With PET-MAD-S 1.6 (machine-learned potential), we obtain for NbFeSb half-Heusler ((001) biaxial strain, ε = -1%) a volume of 17.1 Å^3/atom.
Calculations on Sc$_{2}$PdAg [Fm$\bar{3}$m, no. 225] with MACE-MPA-0 (machine-learned potential) yield a volume of 19.3 Å^3/atom.